First-principles data

| compound | space group | system | functional | remark | result |
|---|---|---|---|---|---|
| Sr6ZnAl | Cmmm | - | GGA-PBEsol | - | volume per atom 40.1 Å³ per atom |
| TlAg2AuS2 | C2/c | - | r²SCAN | - | volume per atom 25.9 Å³ per atom |
| C6H9InF3NO | #14 | - | HSE06+D3(BJ) | - | computed bandgap energy 4.98 eV |
| CaBi2O6 | P-31m | -1% biaxial strain in the (10-10) plane | mBJ | - | reciprocal of the direction-averaged inverse hole effective mass 4.902 m_e |
| VTaO5 | #26 | biaxially strained by +3% in the (001) plane | DFT-LDA | - | electron band mass 1.44 m_e |
| BiNb2S6 | #12 | biaxially strained by -0.5% in the (001) plane | r²SCAN | - | volume per atom 23.4 Å³ per atom |
| Ni3AgCu2Al2 | R3m | - | MACE-MPA-0 (machine-learned potential) | - | second-order elastic constant C11 239.4 GPa; second-order elastic constant C12 108.5 GPa; second-order elastic constant C13 94.12 GPa; second-order elastic constant C33 211.4 GPa; second-order elastic constant C44 29.51 GPa |
| PtNiCoTa | #216 | - | EAM (force field) | doubtful: the cell is unstable against strain in DFT | second-order elastic constant C11 157.1 GPa; second-order elastic constant C12 176.6 GPa; second-order elastic constant C44 77.49 GPa |
| In3BP4 | #44 | biaxially strained by -2.4% in the (001) plane | r²SCAN | - | cell length a 3.733 angstrom; unit-cell parameter b 11.66 angstrom; c-axis length 8.200 angstrom; mass density 4.457 g cm⁻³; average nearest-neighbor distance 2.283 angstrom; d_min(P–first shell) 1.791 angstrom |
| AuPdV | #47 | under uniaxial strain of -2% in the [001] direction | PET-OMat-S (machine-learned potential) | - | E_strained − E_unstrained 3.620 meV atom⁻¹; tension-positive uniaxial stress -3.914 GPa |
| InAu4Y | #65 | - | DFT-LDA | doubtful: it includes the strain energy of another functional's geometry | ΔEf -0.38 eV/atom |
| TaSSe | - | two-dimensional structure | r²SCAN | - | density of states within about 0.2 eV of the Fermi energy 0.795 states/eV per atom; average in-plane Young's modulus of the sheet 104.4 N/m |
| Zr3TiO8 | P-43m | +2.4% biaxial strain in the (001) plane | MACE-MPA-0 (machine-learned potential) | - | E_strained − E_unstrained 15.12 meV atom⁻¹; mean in-plane stress σ∥ (positive = tensile) 8.701 GPa |
| HfZr2Pt2NiAl3 | Imm2 | - | SevenNet-l3i5 (machine-learned potential) | doubtful: the cells may differ in a second way, such as a distortion that only some of them made, so their differences needn't come from the stated change | total-energy difference E − E(ordered Amm2) -1.990 meV atom⁻¹ |
| RuTeSe | #10 | - | PET-OMat-S (machine-learned potential) | - | compression modulus 115 GPa |
| PtCoIrTi | #216 | - | r²SCAN | - | volume per atom 14.4 Å³ per atom |